DFT results

compound & symmetry & system & method & remark & equilibrium activation energy for diffusion by the interstitial mechanism, relative to its most stable site (Ta-rich limit) [eV] & equilibrium activation energy for diffusion by the interstitial mechanism, relative to its most stable site (Si-rich limit) [eV] \\
\hline
TaSi$_2$ & P6$_2$22, hexagonal & Pt impurity, Δμ$_i$ ≤ 0 and vacancy E$_f$ ≥ 0 as the only bounds on the rich limits, no limits from other compounds & RPBE on r²SCAN geometries & not checked against measurements & 4.54 & 3.87 \\